Formula & Space group & System & Method & Remark & Transition level above valence band (+1/-1) [eV] & Transition level below conduction band (+1/-1) [eV] \\
\hline
NbLaBa$_{2}$O$_{6}$ & #12 & K$_\text{Ba}$ & r²SCAN with HSE06 band edges & further charges may be stable & 0.96 & 3.62 \\